First-principles data

N4 Sc5 (R-3m, #166) was studied in r²SCAN, at 300 K with vibrations, where its volume at 300 K with vibrations by r2SCAN equals 13.06 Å³ per atom.